Formula & Space group & System & Functional & Result \\
\hline
zinc blende Sn0.5Ge0.5 & - & at a pressure of 6 GPa & DFT-PBE & lattice constant a 6.006 angstrom; volumetric mass density 5.867 g/cm3; average nearest-neighbor distance 2.601 angstrom; shortest distance between tin and a neighbouring atom 2.601 angstrom \\
ordered W0.5Mo0.5Te2 & No. 12 & [010] axis strained uniaxially by -0.75% & rev-vdW-DF2 & mean atomic volume 25.3 Å^3/atom \\
WNbSSe3 & - & sheet & DFT-PBE & N(E) within ~0.2 eV of EF 0.622 states/eV per atom \\
Ni2AuSn & No. 123 & +2.4% (001) biaxial strain & DFT (LDA) & mean atomic volume 14.0 Å^3/atom \\
LaTiAl2O6 & No. 155 & - & DFT-r2SCAN & formation energy from the elements -3.22 eV per atom \\
Li3As2SbO6 & No. 12 & fixed Li3V2SbO6 cell & PW91 & computed min. direct gap 0.926 eV \\
Sn2Ge2SSe3 & No. 6 & -2% (001) biaxial strain & r2SCAN+rVV10 & strain-induced change in total energy 5.904 meV per atom; avg. in-plane stress (+ = tension) -1.887 GPa \\
NiFe & No. 69 & [100] axis strained uniaxially by -2% & SevenNet-0 (machine-learned potential) & strain-induced change in total energy 1.789 meV per atom; uniaxial stress (tension positive) -2.482 GPa \\